DFT results

Q: What does HSE06+SOC give for Bi₃S₃Se (P2₁/m)?
A: The undoped Seebeck coefficient (third, 300 K) is -7 μV/K, the undoped Seebeck coefficient (third, 600 K) is -20 μV/K and the undoped Seebeck coefficient (third, 900 K) is -37 μV/K.

Task: estimate the HSE06+SOC result for electron transport in As₄BaSr₂ (Fdd2).
Answer: Seebeck coefficient at 600 K (doping 1e+18 per cm³) -552 μV/K, Seebeck coefficient at 600 K (doping 1e+19 per cm³) -356 μV/K, Seebeck coefficient at 600 K (doping 1e+20 per cm³) -177 μV/K and Seebeck coefficient at 600 K (doping 1e+21 per cm³) -73 μV/K